r2SCAN+rVV10 predicts that a shorted ferroelectric capacitor with P4mm PbZr0.5Ti0.5O3(001) meeting the terminal Co plane of CoAl(001) at both interfaces (16 cation planes thick, ending in (Zr,Ti)O2 below and PbO above, ordered alloy, CsCl-type CoAl strained to fit the film, abrupt single-domain model, polarized toward the top interface, at the interface that the polarization points away from) (remark: not checked against measurements) has an area-normalised count of contacts from film oxygen to electrode cobalt of 12.6 per nm², a minimum d(O–Co) across the interface (film O, electrode Co) of 1.85 Å, a mean contact distance between the film's oxygen and the electrode's cobalt atoms of 1.85 Å, an area-normalised count of contacts from film zirconium to electrode cobalt of 12.6 per nm², a minimum d(Zr–Co) across the interface (film Zr, electrode Co) of 2.88 Å and a mean contact distance between the film's zirconium and the electrode's cobalt atoms of 2.95 Å.